Simulation summary

DFT-r2SCAN run on L12 Al₃Sc Σ5 (210)[001] symmetric tilt boundary with Cl replacing Al, areal solute density 0.89 atoms/nm² finished: shortest Cl-Al distance = 2.29 Å, shortest Cl-Sc distance = 2.74 Å, expansion normal to the boundary, relative to the clean one = 0.06 Å
DFT-r2SCAN run on Cl_Cu substitution at the (101)[010] STGB in θ-CuAl₂, areal solute density 4.34 atoms/nm² (remark: a lower structure of the clean boundary exists; the solute changed the boundary's structure) finished: shortest Cl-Al distance = 2.31 Å, expansion normal to the boundary, relative to the clean one = 0.50 Å
DFT-r2SCAN run on Cl solute at the 52.2° asymmetric Σ75 (3 4̄ 0)/(2 1̄1 10) boundary in RuAl (CsCl structure), putative ground state, 3.0 solutes/nm² (remark: the solute changed the boundary's structure; a lower structure may exist) finished: shortest Cl-Al distance = 2.25 Å, mean Bader charge of the Cl solute atoms = -0.85 e, mean Voronoi volume of the Cl solute atoms = 19.2 Å³
DFT-r2SCAN run on Cl substituting for Ni at the Σ7 (321)[-111] symmetric tilt grain boundary in CsCl-type NiAl, 3.26 solute atoms per nm² (remark: the solute changed the boundary's structure) finished: shortest Cl-Al distance = 2.32 Å, shortest Cl-Ni distance = 2.43 Å, Bader charge of the Cl solute = -1.05 e, expansion normal to the boundary, relative to the clean one = 0.57 Å